Computed values

## HfZnNiAl (P6₃mc)
SOGGA results
density of states within about 0.2 eV of the Fermi level: 0.343 states/eV per atom

## ScPdCdZn (F4̄3m), using the ScPdAuZn cell parameters
HSE06 results
density of states within about 0.2 eV of the Fermi level: 0.461 states/eV per atom
mean Fermi velocity: 6.690 10⁵ m/s

## Rh₃Pt (Pm3̄m)
WC results
density of states within about 0.2 eV of the Fermi level: 1.545 states/eV per atom
mean Fermi velocity: 4.182 10⁵ m/s
energy relative to the I4/mmm structure: 3.77 meV/atom

## Au₆LiAg (Cmmm)
r²SCAN+SOC results
density of states within about 0.2 eV of the Fermi level: 0.266 states/eV per atom

## alpha-VIr (Cmmm), +2.4% axial strain along [010] at fixed cross-section
PBEsol results
density of states within about 0.2 eV of the Fermi level: 0.728 states/eV per atom
mean Fermi velocity: 2.608 10⁵ m/s
energy relative to the unstrained cell: 10.11 meV/atom
uniaxial stress, positive in tension: 9.792 GPa

## MgCu4Sn-type MgYNi₄
HSEsol results
density of states within about 0.2 eV of the Fermi level: 0.439 states/eV per atom

## Ca₂Pd₃Si (R3̄m), -1% isotropic strain within the (112̄0) plane
HSE06 results
density of states within about 0.2 eV of the Fermi level: 0.190 states/eV per atom
energy relative to the unstrained cell: 2.267 meV/atom
mean in-plane stress, positive in tension: -1.963 GPa

## MnAu4 (I4/m)
PBEsol results
density of states within about 0.2 eV of the Fermi level: 0.310 states/eV per atom
spin polarisation near the Fermi level: -3.52 %
largest spin moment on one atom: 3.993 μB
lab value: ordered moment = 4.15 μB (for Mn, ordered alloy)

## β-LiAl (Fd-3m), +2.25% biaxial strain in the (110) plane, other dimensions held
r²SCAN+D3(BJ)-ATM results
density of states within about 0.2 eV of the Fermi level: 0.154 states/eV per atom
mean Fermi velocity: 5.408 10⁵ m/s
Drude plasma energy (mean over directions): 2.638 eV
resistivity times mean free path, ρλ (mean over directions): 41.56 10⁻¹⁶ Ω m²
energy relative to the unstrained cell: 6.585 meV/atom
mean in-plane stress, positive in tension: 2.854 GPa

## HfTa₂N (P4/nmm)
OFR2 results
density of states within about 0.2 eV of the Fermi level: 0.655 states/eV per atom

## La3CdAl3Ge2 (P-62m)
PBEsol results
density of states within about 0.2 eV of the Fermi level: 0.375 states/eV per atom
shear modulus (Hill average): 32.34 GPa
Young's modulus (Hill average): 84.35 GPa
elastic constant C11: 93.43 GPa
elastic constant C12: 58.47 GPa
elastic constant C13: 54.93 GPa

## AuSnBi (F4̄3m)
r²SCAN results
remark: doubtful
density of states within about 0.2 eV of the Fermi level: 0.371 states/eV per atom

## Sr2NbO4 (I4/mmm), at 5 GPa
r²SCAN+D3(BJ) results
density of states within about 0.2 eV of the Fermi level: 0.390 states/eV per atom

## SrPt2Ga3 (P6/mmm)
WC results
density of states within about 0.2 eV of the Fermi level: 0.585 states/eV per atom

## Nb3In (Cmcm)
WC results
density of states within about 0.2 eV of the Fermi level: 0.718 states/eV per atom

## 1T-tantalum(IV) selenide
rev-vdW-DF2 results
density of states within about 0.2 eV of the Fermi level: 0.526 states/eV per atom
mean Fermi velocity: 5.156 10⁵ m/s

## Fe₂Pd₃Ni (C2/m)
r²SCAN results
density of states within about 0.2 eV of the Fermi level: 0.700 states/eV per atom
spin polarisation near the Fermi level: -66.29 %
largest spin moment on one atom: 3.450 μB

## molybdenum triboride (MoB₃) (R3̄m)
LDA (VWN) results
density of states within about 0.2 eV of the Fermi level: 0.117 states/eV per atom

## CuBiOTe (P4/nmm), [100] axis strained uniaxially by +0.75%
rev-vdW-DF2 results
density of states within about 0.2 eV of the Fermi level: 0.111 states/eV per atom

## Sc₃Sb₂ (R3̄m)
LDA results
density of states within about 0.2 eV of the Fermi level: 0.978 states/eV per atom

## SrRhSn (P4/nmm), [110] axis strained uniaxially by +3%
r²SCAN+rVV10 results
density of states within about 0.2 eV of the Fermi level: 0.804 states/eV per atom
energy relative to the unstrained cell: 4.151 meV/atom
uniaxial stress, positive in tension: 1.431 GPa

## BaLaCu₂Ge₂ (P3̄m1)
LDA results
density of states within about 0.2 eV of the Fermi level: 0.601 states/eV per atom

## NbW₇ (P4/mmm)
PBEsol results
remark: doubtful
density of states within about 0.2 eV of the Fermi level: 0.371 states/eV per atom

## cobalt monoboride (CoB) (Cmcm), +3.38% [010]/[100] shear strain
SCAN+rVV10 results
density of states within about 0.2 eV of the Fermi level: 0.312 states/eV per atom
mean Fermi velocity: 3.352 10⁵ m/s
energy relative to the unstrained cell: 4.330 meV/atom
shear stress: 5.736 GPa